Calculated properties

We ran DFT-LDA on Ba2SeH2 (space group P-3m1) and found that its me* is 0.60 m_0. When Sr2SeH2 (space group P-3m1) is calculated with GGA-PBEsol, the me* is 0.55 m_0. When Cs2ZnMgI2Br4 (space group I4/mmm) is calculated with GGA-PBEsol, the me* is 0.21 m_0. We ran r²SCAN on RbKNaTaSe4 (space group I-4) and found that its me* is 1.16 m_0. We ran r2SCAN+D3(BJ) on Mg6TeS5 (space group Pm) and found that its me* is 0.27 m_0. We ran r2SCAN+D3(BJ) on barium diselenide (BaSe2) (space group I4/mmm) and found that its me* is 0.88 m_0. We ran GGA-PBEsol on YScInN3 (space group I4mm) and found that its me* is 0.28 m_0. We ran GGA-PBEsol on K2RbSc3S6 (space group Cm) (remark: doubtful) and found that its me* is 0.76 m_0. We ran TPSS on Ba2GaSbO6 (space group Fm-3m) and found that its me* is 0.13 m_0. When LiMgTlO3 (space group Imm2) is calculated with r²SCAN, the me* is 0.27 m_0. When SbInO3 (space group Pna21) is calculated with AM05, the me* is 1.47 m_0. When CuInCl4 (space group I-4) is calculated with DFT-LDA, the me* is 0.38 m_0.